When Ag3Hg2In3Te8 [P-4] (temperature: 300) is calculated with Boltzmann equation in the hybrid HSE06, the average lattice thermal conductivity at 300 K from the Boltzmann transport equation (HSE06) is 1.34 W/mK, the lattice thermal conductivity along the least conductive direction at 300 K (BTE, HSE06) is 1.27 W/mK, the κL,max/κL,min at 300 K (HSE06, BTE) is 1.08 and the phonon ⟨Γ/ω⟩ at 300 K (HSE06, BTE) is 4.87 %.
We ran r2SCAN on the monoclinic GdMoO5(010) surface [P21/c, monoclinic] and found that its ionization potential (IP) is 7.41 eV.
We ran BSE on r2SCAN on hexagonal As2O9Si3 [P63/m, hexagonal] and found that its linear dichroism at the O 1s absorption edge is 0.441 Mb and its energy of the first O K-edge peak below the conduction band minimum (BSE) is 2.8 eV.
We ran r2SCAN on ScTiO [P-3m1] and found that its modulus of rigidity is 96 GPa and its E-modulus is 236 GPa.
When Er3B5O12 [Pmna] is calculated with r2SCAN, the atomic volume is 9.1 Å3/atom.
We ran r2SCAN+rVV10 on monoclinic AgAsGe [C2, monoclinic] and found that its phonon mean free path at 50% cumulative lattice thermal conductivity at 300 K (BTE, r2SCAN) is 49.0 nm and its four-phonon contribution to the total scattering rate of heat-carrying phonons at 300 K (BTE, r2SCAN) is 19.0 %.
We ran r2SCAN on orthorhombic S2Sc2Se [Fddd, orthorhombic] (temperature: 300) and found that its maximum directional lattice thermal conductivity at 300 K from the Boltzmann transport equation with r2SCAN is 5.40 W/mK, its isotropic average of the lattice thermal conductivity tensor at 300 K without isotopic disorder (phonon Boltzmann equation, r2SCAN meta-GGA) is 5.15 W/mK, its four-phonon contribution to the total scattering rate of heat-carrying phonons at 300 K (BTE, r2SCAN) is 4.1 %, its phonon mean free path at 50% cumulative lattice thermal conductivity at 300 K (BTE, r2SCAN) is 60.6 nm, its κ_lat along the a axis at 300 K from the phonon Boltzmann equation in r2SCAN is 5.40 W/mK and its phonon thermal conductivity along b at 300 K from r²SCAN Boltzmann transport calculations is 5.10 W/mK.
When BaZnCl4 [Pnna] is calculated with strained cells' stresses (r2SCAN+rVV10), the longitudinal elastic stiffness given to AMSET is 41 GPa.
When ThNCl [P4/nmm] is calculated with r2SCAN+rVV10, the ΔHf is -2.51 eV/atom.
When Ag2FeSnSe4 [I-42m] is calculated with r2SCAN, the D_calc is 5.58 g/cc, the ΔE vs. competing phases is 22 meV atom⁻¹ and the cohesive energy per atom is 3.28 eV/atom.
We ran HSE06 (with r2SCAN's spin-orbit coupling added) on monoclinic CaHKO4Si [P21, monoclinic] (gap: HSE06, wavelength: 589, thickness: 500) and found that its bandgap calculated with spin–orbit coupling (SOC) is 6.12 eV and its computed Eg^dir − Eg (with SOC) is 0.00 eV.
We ran PBEsol, with the gap widened to HSE06's on tetragonal BCu2InSe4 [I-4, tetragonal] and found that its high-frequency dielectric constant with the band gap corrected to the HSE06 value is 8.6 and its ε_static (Eg widened to the HSE06 value) is 11.2.